Computed values

orthorhombic LaSc₂F₉ (space group Cmmm); DFT (PBEsol); lowest ω_opt(Γ) (< 0 if imaginary): -159.4 cm-1; one-third of the trace of the high-frequency dielectric tensor: 2.166; static refractive index n(0) averaged over directions: 1.472
orthorhombic Ge₃SiO₈ (space group Immm), -1.2% axial strain in the [100] direction; DFT (PBE); harmonic average of the effective mass of holes over crystal directions: 1.357 mₑ; energy difference ΔE with respect to the unstrained lattice: 1.854 meV per atom; uniaxial stress (+ tensile, − compressive): -5.338 GPa
HfRuN2 (space group P-6m2); DFT (PBE); D_calc: 11.53 g/cc; avg. NN distance rNN: 2.228 Å; a: 3.130 Å; cell length c: 5.221 Å; average of the 6 shortest interatomic distances from the Ru site: 2.227 Å
CuF2 (space group Pbca); r2SCAN+rVV10; magnetization M: 0.0 μ_B/atom
tetragonal MgHgI₄ (space group P-4m2); HSE06@PBE; calculated lowest direct bandgap: 2.693 eV
cubic Cs₃YBr₆ (space group Fm-3m); r2SCAN meta-GGA; a: 12.32 Å; D_calc: 3.434 g/cc; avg. NN distance rNN: 3.157 Å
zinc-blende HgSe (space group F-43m), +1.5% biaxial strain in the (001) plane, other dimensions held; r2SCAN meta-GGA; lowest ω_opt(Γ) (< 0 if imaginary): 104.9 cm-1
wurtzite SiGe; DFT (PBE); modulus of rigidity (Hill average): 54.96 GPa; Young's modulus (Voigt–Reuss–Hill average): 132.5 GPa; energy per atom referenced to the Cm structure: 24.24 meV per atom
GaAl3As3Sb (space group Imm2); DFT (PBEsol); mean atomic volume: 24 Å3/atom
monoclinic HfZr₂TiSi₄ (space group Pm); r2SCAN meta-GGA; shortest Zr–neighbor distance in the first coordination shell: 2.689 Å; largest Zr–ligand distance in the first coordination shell: 2.952 Å
trigonal In₃AlP₃As (space group P3m1), +1.5% axial strain in the [0001] direction; HSE06 hybrid DFT; calculated lowest direct bandgap: 1.247 eV
trigonal NbW₂MoSe₈ (space group P3m1), pressurized to 4 GPa; rev-vdW-DF2; a: 3.294 Å; cell length c: 24.88 Å; D_calc: 8.441 g/cc; avg. NN distance rNN: 2.543 Å; average of the 3 shortest interatomic distances from the Se site: 2.543 Å